Computed values

compound & symmetry & case & method & remark & result & experiment \\
\hline
Ga$_{5}$AlN$_{6}$ & P31m, no. 157 & under uniaxial strain of -1% in the [11-20] direction & PBE & - & a 5.546 angstrom; c 5.219 angstrom; mass per unit volume 5.527 g/cm3; average nearest-neighbour interatomic distance 1.934 angstrom; distance from aluminum to the closest atom in its first coordination shell 1.897 angstrom; distance from aluminum to the furthest atom in its first coordination sphere 1.907 angstrom & - \\
Ge2ZrTiO6 & Pmm2 & - & PBEsol & - & a 3.850 angstrom; b lattice parameter 7.643 angstrom; c 4.421 angstrom; mass per unit volume 4.854 g/cm3; average nearest-neighbour interatomic distance 1.944 angstrom; distance from titanium to the closest atom in its first coordination shell 1.710 angstrom & - \\
ordered Si$_{0.5}$Sn$_{0.25}$Ge$_{0.25}$ & P31m, no. 157 & (0001) plane strained biaxially by -2% & PBEsol & - & a 6.889 angstrom; c 6.751 angstrom; mass per unit volume 4.444 g/cm3; average nearest-neighbour interatomic distance 2.407 angstrom; distance from germanium to the closest atom in its first coordination shell 2.348 angstrom; distance from germanium to the furthest atom in its first coordination sphere 2.639 angstrom & - \\
2H-SiC & P6$_{3}$mc, no. 186 & (11-20) plane strained biaxially by -1% & PBEsol & - & a 3.061 angstrom; c 5.007 angstrom; mass per unit volume 3.256 g/cm3; average nearest-neighbour interatomic distance 1.873 angstrom; distance from silicon to the closest atom in its first coordination shell 1.873 angstrom; distance from silicon to the furthest atom in its first coordination sphere 1.885 angstrom & unstrained SiC (2H wurtzite, P63mc): density = 3.2 g/cm³ (single crystal, X-ray density, X-ray diffraction); unstrained SiC (2H, P63mc): a = 3.08 Å (approximate value) \\
Ba$_{3}$Ti$_{2}$SnO$_{9}$ & Cmmm, no. 65 & (001) plane strained biaxially by -1% & PBE & - & a 5.712 angstrom; b lattice parameter 17.14 angstrom; c 4.126 angstrom; mass per unit volume 6.335 g/cm3; average nearest-neighbour interatomic distance 2.164 angstrom; distance from oxygen to the closest atom in its first coordination shell 1.967 angstrom & - \\
Ba$_{2}$PbSn$_{3}$O$_{9}$ & P4/mmm, no. 123 & under 10 GPa & r2SCAN & - & a 4.045 angstrom; c 12.13 angstrom; mass per unit volume 8.219 g/cm3; average nearest-neighbour interatomic distance 2.185 angstrom; distance from barium to the closest atom in its first coordination shell 2.860 angstrom; distance from barium to the furthest atom in its first coordination sphere 2.872 angstrom & - \\
ScInGa$_{2}$O$_{6}$ & R3, no. 146 & (0001) plane strained biaxially by +1.5% & PBEsol & - & a 5.299 angstrom; c 13.60 angstrom; mass per unit volume 5.952 g/cm3; average nearest-neighbour interatomic distance 1.984 angstrom; distance from oxygen to the closest atom in its first coordination shell 1.951 angstrom; distance from oxygen to the furthest atom in its first coordination sphere 2.261 angstrom & - \\
B$_{2}$NP & P3m1, no. 156 & (11-20) plane strained biaxially by +2% & PBE & - & a 2.936 angstrom; c 4.968 angstrom; mass per unit volume 3.023 g/cm3; average nearest-neighbour interatomic distance 1.711 angstrom; distance from phosphorus to the closest atom in its first coordination shell 1.863 angstrom; distance from phosphorus to the furthest atom in its first coordination sphere 2.024 angstrom & - \\
ordered Hf$_{0.6}$Zr$_{0.4}$N & R-3m, no. 166 & - & PBE & - & a 3.230 angstrom; c 39.55 angstrom; mass per unit volume 10.99 g/cm3; average nearest-neighbour interatomic distance 2.271 angstrom; distance from nitrogen to the closest atom in its first coordination shell 2.255 angstrom; distance from nitrogen to the furthest atom in its first coordination sphere 2.320 angstrom & - \\
pyrite-type NiS$_{2}$ & - & - & r2SCAN & - & a 5.595 angstrom; mass per unit volume 4.657 g/cm3; average nearest-neighbour interatomic distance 2.157 angstrom & a = 5.67 Å (pyrite type), density = 4.46 g/cm³ (pyrite) \\
Ir2PtNiSi4 & Pm & - & r2SCAN & - & a 5.386 angstrom; b lattice parameter 3.475 angstrom; c 5.980 angstrom; mass per unit volume 11.13 g/cm3; average nearest-neighbour interatomic distance 2.377 angstrom; conventional unit-cell parameter β 90.11 deg & - \\
ordered Ba$_{0.5}$Sr$_{0.5}$MnO$_{3}$ & P6$_{3}$/mmc, no. 194 & (0001) plane strained biaxially by +2% & PBEsol & not the ground state & a 5.659 angstrom; c 9.014 angstrom; mass per unit volume 5.723 g/cm3; average nearest-neighbour interatomic distance 2.090 angstrom; distance from oxygen to the closest atom in its first coordination shell 1.906 angstrom; distance from oxygen to the furthest atom in its first coordination sphere 1.918 angstrom & - \\
face-centered cubic Al & - & under 16 GPa & r2SCAN & - & a 3.821 angstrom; mass per unit volume 3.214 g/cm3; average nearest-neighbour interatomic distance 2.702 angstrom; distance from aluminum to the closest atom in its first coordination shell 2.702 angstrom; distance from aluminum to the furthest atom in its first coordination sphere 2.702 angstrom; volume change -12.15 % & Al (Fm-3m) at ambient pressure: a = 4.05 Å (pure aluminum), density = 2.7 g/cm³ (cast) \\
ordered CuGa$_{0.5}$Al$_{0.5}$O$_{2}$ & P-3m1, no. 164 & under uniaxial strain of +0.5% in the [11-20] direction & PBEsol & - & a 2.913 angstrom; c 11.36 angstrom; mass per unit volume 5.708 g/cm3; average nearest-neighbour interatomic distance 1.874 angstrom; distance from oxygen to the closest atom in its first coordination shell 1.848 angstrom; distance from oxygen to the furthest atom in its first coordination sphere 1.978 angstrom & - \\
Co$_{4}$NiGe & P-6m2, no. 187 & - & PBEsol & - & a 3.957 angstrom; c 4.854 angstrom; mass per unit volume 9.258 g/cm3; average nearest-neighbour interatomic distance 2.299 angstrom & - \\
In$_{2}$Al$_{5}$ & C2/m, no. 12 & (100) plane strained biaxially by -0.5% & LDA & - & a 9.003 angstrom; b lattice parameter 2.950 angstrom; c 9.914 angstrom; mass per unit volume 4.618 g/cm3; average nearest-neighbour interatomic distance 2.786 angstrom; distance from aluminum to the closest atom in its first coordination shell 2.730 angstrom & - \\